Simulation summary

At the hybrid DFT (HSE06) level, CsGaTe2 (P-1) (remark: doubtful: it includes the strain energy of another functional's geometry) shows an energy relative to the C2/c structure of -0.190 meV/atom.

At the hybrid DFT (HSE06) level, Mg2TaN3 (Cmc21) (remark: doubtful: it includes the strain energy of another functional's geometry) shows an energy relative to the C2/c structure of 53.54 meV/atom.

At the TPSS level, O2Sr (P42/mnm, #136) (remark: doubtful: it includes the strain energy of another functional's geometry) shows an energy relative to the C2/c structure of 93.69 meV/atom.